Within RPBE, the asymmetric 26.5° grain boundary (7 -12 4)/(-13 -6 2) (Σ19) in fcc Cu (remark: not checked against measurements; may depend on the cell's size) is found to have a grain-boundary energy γ_GB of 0.82 J m-2.

the Sigma 25 (430)[001] symmetric tilt CSL boundary in W (BCC) was studied in RPBE (remark: the same calculation in r2SCAN missed its lab check), where its grain-boundary energy, γ_GB equals 1.944 J m-2.

Within RPBE, the Σ7 (111) twist grain boundary in rock-salt TiN (remark: not checked against measurements) is found to have a grain-boundary energy, γ_GB of 1.507 J m-2.

the asymmetric 48.9° grain boundary (1 -4 0)/(-10 -2 7) (Σ51) in CsCl-type NiAl was studied in r²SCAN (remark: not checked against measurements), where its grain-boundary energy γ_GB equals 1.28 J m-2.

the Σ11(77-1)/(-5-57)[1-10] asymmetric tilt GB in fcc Al was studied in RPBE (remark: the same calculation in r2SCAN missed its lab check), where its grain-boundary energy, γ_GB equals 0.409 J m-2.

the (212) twin boundary in rutile SnO2 was studied in r²SCAN (remark: not checked against measurements), where its grain-boundary energy, γ_GB equals 1.411 J m-2 and its BFV (boundary free volume per unit area) equals 0.02 Å.

Within RPBE, the asymmetric 21.8° grain boundary (1 -5 3)/(1 -17 5) (Σ21) in fcc Ir (remark: not checked against measurements) is found to have a grain-boundary energy γ_GB of 1.57 J m-2.

the Σ81 (778)[1-10] symmetric tilt grain boundary in bcc Mo was studied in RPBE (remark: the same calculation in r2SCAN missed its lab check), where its grain-boundary energy, γ_GB equals 1.877 J m-2.

the (5 -7 2 11)/(5 -3 -2 -1) asymmetric grain boundary (58°) in hcp Ru was studied in GGA-PBEsol (remark: not checked against measurements), where its grain-boundary energy γ_GB equals 2.34 J m-2.